First-principles data

## (010)-oriented MoIr5 surface in C2/m, film thickness 3.8 Å
HSE12+SOC results
calculated bandgap energy: 0.0 eV

## (10-11)-oriented MgZn2N2 surface in P-3m1, film thickness 7.7 Å
PBEsol+D3 results
conduction band minimum below the vacuum level: 3.3 eV

## CaRhCu4 in F-43m, neutral vacancy on the Cu sublattice, 24-atom cell, chemical potentials of the pure elements
r2SCAN results
E_f: 1.0 eV

## Co4PtNi2 in R3m, (11-20) surface, 6.4 Å film
r2SCAN results
calculated bandgap energy: 0.0 eV